Calculated properties

IrRh₄In₅ [P4/mmm] by MACE-MPA-0 (machine-learned potential) → wavenumber of the lowest-lying optical phonon at the Brillouin zone centre (negative if imaginary) 48.49 cm^-1
CrRh₃ [Pm-3m], Fe atom occupying a Rh lattice site, 1/24 substitution by r²SCAN (remark: doubtful: two programs disagree under PBEsol) → ΔE_sub 0.5 eV
MnIrCoGe [F-43m] by GGA-PBEsol → density of states N(E) averaged over approximately EF ± 0.4 eV 0.390 states/eV per atom, spin polarization near the Fermi level 39.79 %, max. atomic spin moment ms 3.296 μ_B
La₂Pt₃As [Fmmm], Bi atom occupying an As lattice site, 1/6 substitution by GGA-PBEsol → ΔE_sub 1.5 eV